compound  space group  theory  remark  result
Ru2Nb3O10 (100) surface  Pna21  r2SCAN  -  surface energy γ 1.4 J/m²
Ta6Ni16Ge7C  Fm-3m  r2SCAN  the magnetic order is undecided  net spin moment 0.0 Bohr magnetons per atom
SiTeS  P-1  r²SCAN+D4  -  formation enthalpy -0.4 eV/atom
RbCu9Sn4  R-3m  r²SCAN+rVV10  with most of the surface rearranged  Wulff-averaged surface energy 0.74 J/m²; fractional area of the dominant set of symmetry-equivalent faces on the Wulff polyhedron 49 %; flatness of the equilibrium crystal shape 1.78; elongation of the equilibrium crystal shape 1; sphericity (Wulff construction) 0.86; nanoparticle formation energy (size 5 nm) 0.133 eV/atom
SnTa2O6  C2/c  HSE06  -  computed Eg^dir 3.09 eV; computed Eg^SOC 3.03 eV
In2Se2S  I41md  HSE06 with spin-orbit coupling where it matters, averaged at 300 K, over all directions  -  direction-averaged hole mass from HSE06 0.79 mₑ
CuNi3Te4  C2/m  r²SCAN+rVV10  -  K0 104 GPa
Cu5AuGa2Al4O12  P2/m  r2SCAN  -  optical dielectric constant calculated with r2SCAN 5.62
WSiS4  Pca21  HSE06+D3  -  computed Eg^dir 2.51 eV; computed Eg^SOC 2.22 eV; crystallographic density Dx 4.28 g/cc; decomposition energy ΔEd (compound minus competing phases) 48 meV atom⁻¹
Zr4Tl2AlN2  R3m  r2SCAN  -  average volume per atom 18 Å3/atom
Y7Rh2Te2  Imm2  r2SCAN  -  net spin moment 0.0 Bohr magnetons per atom
Hf3Co34Ga33  P4/m  r2SCAN  -  crystallographic density Dx 9.49 g/cc; decomposition energy ΔEd (compound minus competing phases) 38 meV atom⁻¹; cohesion energy 4.11 eV/atom; density of states at the Fermi level 0.28 per eV per atom
RuIr  P-6m2  r2SCAN  -  crystallographic density Dx 17.58 g/cc; decomposition energy ΔEd (compound minus competing phases) 21 meV atom⁻¹; cohesion energy 6.74 eV/atom; density of states at the Fermi level 0.88 per eV per atom
Y2ThGe2Te  Pmmn  r2SCAN  -  net spin moment 0.0 Bohr magnetons per atom
KBa(NH)(NH2)  P21/m  vdW-DF3-opt2  -  average volume per atom 15 Å3/atom
IrSn4  P3121  r2SCAN  -  modulus of rigidity 48 GPa; Young modulus 123 GPa